DFT results

Calculations on Au10TaV (No. 44) with PBEsol (remark: not the ground state) yield a ΔE_mix vs. P-62m TaAu5 and P-62m VAu5 of 2.527 meV atom⁻¹, a Poisson's ratio from the Hill-averaged bulk and shear moduli of 0.373, a longitudinal sound velocity v_l (polycrystalline) of 3.660 km/s, a shear sound speed (polycrystalline) of 1.649 km/s and a θ_D^el of 216.5 K.